Computed values

PBEsol (partly with r2SCAN force constants) + T-matrix gives a Ge-for-C substitution in 4H-carborundum (P6_3mc, no. 186) (4H polytype, hexagonal (h) C site, charge +2, 2 unpaired electrons) (remark: not checked against measurements; the defect's scattering is probably a little low; a charged defect's resonance can depend on the cell's size; leaves out scattering by the defect's spin or reorientation; rough, as its electronic state depends on the k-points; the force constants are rough; sensitive to a small gap between the defect's levels) a f_res,min from the phonon scattering phase shifts, sharp or broad resonance of 3.0 THz.